Simulation summary

Formula	Symmetry	Functional	Remark	Result
KDy₂NiO₅	#71	r2SCAN+U	4f moments left out	net moment 0.11 μB per atom
LiAs4O6Cl	R-3m	r2SCAN+rVV10	-	volume 17.3 Å³ per atom